First-principles data

The reaction [C4H9S]* + MoO2Cl2 → Cl* + [C4H9S]MoO2Cl at a full inhibitor layer of butanethiol (bound by BuSH + OH* → C4H9S* + H2O; 3.1 per nm²) on amorphous Ta2O5 with 4.7 OH per nm² (1.27 nm² cell, gas at 10 Pa) was studied in transition-state theory on HSE06-D3(BJ)//r²SCAN+rVV10 (remark: not checked against measurements; an unconfirmed saddle; one patch of a glass that a learned potential made; the slab has a lower form; with estimated vibrations), where its Arrhenius activation energy at 400 °C, relative to the adsorbed state equals 0.56 eV, its log10 of the surface reaction rate constant relative to the adsorbed state, k in s⁻¹, T = 400 °C equals 9.0, its log10 of the reverse rate constant in s⁻¹ at 400 °C equals 7.5 and its log10 of the reaction probability at 400 °C equals -1.4. Within transition-state theory on r²SCAN+rVV10, the reaction HfCp2Me2 → Hf(C5H5)2Me* + Me* (HfCp2Me2 = bis(cyclopentadienyl)dimethylhafnium) on clean Cu(111) surface (10 Pa gas pressure, 0.88 nm² cell) (remark: this method missed its lab check on sticking probabilities; a lower path may exist; with estimated vibrations) is found to have an Arrhenius activation energy at 250 °C, relative to the adsorbed state of 0.76 eV, a log10 A (s⁻¹), reaction from the adsorbed state, 250 °C of 11.5, a log10 of the surface reaction rate constant relative to the adsorbed state, k in s⁻¹, T = 250 °C of 4.2, a log10 of the reverse rate constant in s⁻¹ at 250 °C of 4.6 and a log10 of the forward turnover frequency in s⁻¹ at 250 °C, neglecting the reverse reaction of -0.7. Within transition-state theory on HSE06-D3(BJ)//r²SCAN+rVV10, the reaction [C6H6N]* + Mo(CO)6 → [C6H6N]Mo(CO)5* + CO at a full inhibitor layer of aniline (bound by aniline + OH* → C6H6N* + H2O; 4.5 per nm²), less one molecule per cell, on non-crystalline Al2O3 with 7.2 surface OH groups per square nanometer (10 Pa gas pressure, 1.11 nm² cell) (remark: not checked against measurements; one patch of a glass that a learned potential made; the slab has a lower form; with estimated vibrations) is found to have an Arrhenius activation energy at 250 °C, relative to the adsorbed state of 1.84 eV, a log10 of the surface reaction rate constant relative to the adsorbed state, k in s⁻¹, T = 250 °C of -5.5, a log10 of the reverse rate constant in s⁻¹ at 250 °C of 5.5 and a log10 of the reaction probability at 250 °C of -17.5. Within transition-state theory on optB88-vdW//r²SCAN+rVV10, the reaction HfCl4 → HfCl3* + Cl* at a full inhibitor layer of acetic acid (bound by AcOH → C2H3O2* + ½ H2; 7.4 per nm²) on clean W(110) surface (10 Pa gas pressure, 1.48 nm² cell) (remark: not checked against measurements; from a constrained structure, not a true saddle; the inhibitors move aside, over an unknown barrier; the top may be a constrained point on the way into the layer; with estimated vibrations) is found to have an Arrhenius activation energy at 250 °C, relative to the adsorbed state of 1.85 eV, a log10 of the surface reaction rate constant relative to the adsorbed state, k in s⁻¹, T = 250 °C of -4.7, a log10 of the reverse rate constant in s⁻¹ at 250 °C of 8.3 and a log10 of the forward turnover frequency in s⁻¹ at 250 °C, neglecting the reverse reaction of -9.9. Within transition-state theory on optB88-vdW//r²SCAN+rVV10, the reaction C3H7Cl2Si* + H2 → C3H8Cl2Si + H* at a full inhibitor layer of trichloro(propyl)silane (bound by Si(nPr)Cl3 + H* → SiC3H7Cl2* + HCl; 2.6 per nm²) on amorphous Si3N4, surface groups: 4.3 NH2/nm² + 4.3 NH/nm² (10 Pa gas pressure, 1.16 nm² cell) (remark: r2SCAN+rVV10 missed its lab check on layers' densities and losses; a higher saddle may lie on the way; its edge-sharing tetrahedra may be unusually reactive; one patch of a glass that a learned potential made; the slab has a lower form) is found to have an Arrhenius activation energy at 250 °C, relative to the adsorbed state of 2.08 eV, a log10 of the surface reaction rate constant relative to the adsorbed state, k in s⁻¹, T = 250 °C of -10.0, a log10 of the reverse rate constant in s⁻¹ at 250 °C of -1.0 and a log10 of the reaction probability at 250 °C of -22.8. The reaction O-H* + RuCp2 → O-Ru(C5H5)* + CpH (RuCp2 = bis(cyclopentadienyl)ruthenium) at a full inhibitor layer of (dimethylamino)trimethylsilane (bound by SiMe3(NMe2) + H* → SiC3H9* + C2H7N; 2.8 per nm²), less one molecule per cell, on non-crystalline SiO2 with 4.1 surface OH groups per square nanometer (10 Pa gas pressure, 1.45 nm² cell) was studied in transition-state theory on r²SCAN+rVV10 (remark: not checked against measurements; one patch of a glass that a learned potential made; the slab has a lower form; with estimated vibrations), where its Arrhenius activation energy at 250 °C, relative to the adsorbed state equals 2.14 eV, its log10 A (s⁻¹), reaction from the adsorbed state, 250 °C equals 11.6, its log10 of the surface reaction rate constant relative to the adsorbed state, k in s⁻¹, T = 250 °C equals -9.1, its log10 of the reverse rate constant in s⁻¹ at 250 °C equals 3.1, its Arrhenius activation energy of the gaseous product's desorption step, 250 °C equals 1.45 eV and its log₁₀ of the Arrhenius prefactor for desorption of the gaseous reaction product, in s⁻¹, at 250 °C equals 18.0. Within transition-state theory on r²SCAN+rVV10, the reaction RuCpEt(CO)2 → C9H9O2Ru* + H* (by C-H scission; RuCpEt(CO)2 = dicarbonyl(cyclopentadienyl)(ethyl)ruthenium) at a full inhibitor layer of acetic acid (bound by AcOH → C2H3O2* + ½ H2; 7.6 per nm²), less one molecule per cell, on clean Ru(0001) surface (10 Pa gas pressure, 1.57 nm² cell) (remark: not checked against measurements; with estimated vibrations) is found to have an Arrhenius activation energy at 250 °C, relative to the adsorbed state of 0.97 eV, a log10 A (s⁻¹), reaction from the adsorbed state, 250 °C of 11.0, a log10 of the surface reaction rate constant relative to the adsorbed state, k in s⁻¹, T = 250 °C of 1.7 and a log10 of the reaction probability at 250 °C of -12.4. The reaction Si-H* + PCl3 → Si-Cl* + PHCl2 on Si(100)-(2×1), with one H on each dimer atom (1.18 nm² cell, gas at 10 Pa) was studied in transition-state theory on optB88-vdW//r²SCAN+rVV10 (remark: r2SCAN+rVV10 missed its lab check on sticking probabilities), where its Arrhenius activation energy at 250 °C, relative to the adsorbed state equals 1.06 eV, its log10 of the surface reaction rate constant relative to the adsorbed state, k in s⁻¹, T = 250 °C equals 2.2, its log10 of the reverse rate constant in s⁻¹ at 250 °C equals -2.7 and its log10 of the reaction probability at 250 °C equals -10.5. Within transition-state theory on rev-vdW-DF2//r²SCAN+rVV10, the reaction Zr(NMe2)4 → Zr(NMe2)3* + NMe2* (Zr(NMe2)4 = tetrakis(dimethylamido)zirconium) at a full inhibitor layer of (dimethylamino)trimethylsilane (bound by SiMe3(NMe2) + H* → SiC3H9* + C2H7N; 3.0 per nm²) on hydroxylated monoclinic ZrO2(-111) with 4.5 bridging OH nm⁻² (10 Pa gas pressure, 1.33 nm² cell) (remark: not checked against measurements; a higher saddle may lie on the way; from a constrained structure, not a true saddle; with estimated vibrations) is found to have an Arrhenius activation energy at 250 °C, relative to the adsorbed state of 3.77 eV, a log10 of the surface reaction rate constant relative to the adsorbed state, k in s⁻¹, T = 250 °C of -29.5 and a log10 of the reaction probability at 250 °C of -43.5. Within transition-state theory on optB88-vdW//r²SCAN+rVV10, the reaction HfCl4 → HfCl3* + Cl* at a full inhibitor layer of acetylacetone (enol) (bound by Hacac → C5H7O2* + ½ H2; 3.4 per nm²) on clean (100) surface of TiN (10 Pa gas pressure, 1.78 nm² cell) (remark: not checked against measurements; from a constrained structure, not a true saddle; with estimated vibrations) is found to have an Arrhenius activation energy at 250 °C, relative to the adsorbed state of 0.88 eV, a log10 of the surface reaction rate constant relative to the adsorbed state, k in s⁻¹, T = 250 °C of 3.1, a log10 of the reverse rate constant in s⁻¹ at 250 °C of 9.5 and a log10 of the forward turnover frequency in s⁻¹ at 250 °C, neglecting the reverse reaction of -5.5. Within transition-state theory on r²SCAN+rVV10, the reaction O-H* + Hf(MeCp)2Me2 → O-Hf(MeCp)2Me* + CH4 (Hf(MeCp)2Me2 = dimethylbis(methylcyclopentadienyl)hafnium) at a full inhibitor layer of bis(dimethylamino)dimethylsilane (bound by SiMe2(NMe2)2 + H* → SiC4H12N* + C2H7N; 1.7 per nm²), less one molecule per cell, on amorphous HfO2 with 6.7 OH per nm² (1.19 nm² cell, gas at 10 Pa) (remark: not checked against measurements; one patch of a glass that a learned potential made; with estimated vibrations) is found to have an Arrhenius activation energy at 250 °C, relative to the adsorbed state of 0.97 eV, a log10 A (s⁻¹), reaction from the adsorbed state, 250 °C of 11.5, a log10 of the surface reaction rate constant relative to the adsorbed state, k in s⁻¹, T = 250 °C of 2.2, a log10 of the reverse rate constant in s⁻¹ at 250 °C of -8.8, an Arrhenius activation energy of the gaseous product's desorption step, 250 °C of 0.17 eV and a log₁₀ of the Arrhenius prefactor for desorption of the gaseous reaction product, in s⁻¹, at 250 °C of 12.9. The reaction Ru(tmm)(CO)3 → Ru(tmm)(CO)2* + CO* (Ru(tmm)(CO)3 = tricarbonyl(trimethylenemethane)ruthenium) at a full inhibitor layer of acetylacetone (enol) (bound by Hacac → C5H7O2* + ½ H2; 3.3 per nm²), less one molecule per cell, on bare Mo(110) (1.54 nm² cell, gas at 10 Pa) was studied in transition-state theory on r²SCAN+rVV10 (remark: not checked against measurements; from a constrained structure, not a true saddle; the top may be a constrained point on the way into the layer; with estimated vibrations), where its Arrhenius activation energy at 250 °C, relative to the adsorbed state equals 0.63 eV, its log10 A (s⁻¹), reaction from the adsorbed state, 250 °C equals 13.5, its log10 of the surface reaction rate constant relative to the adsorbed state, k in s⁻¹, T = 250 °C equals 7.4, its log10 of the reverse rate constant in s⁻¹ at 250 °C equals -0.1 and its log10 of the forward turnover frequency in s⁻¹ at 250 °C, neglecting the reverse reaction equals -0.4.